trigonal Ba3SrTa2O9 (space group #164), no spin
functional: PBE
E_f: -2.98 eV per atom

rhombohedral NaAuF2 (space group #166)
functional: r2SCAN
E_f: -1.89 eV per atom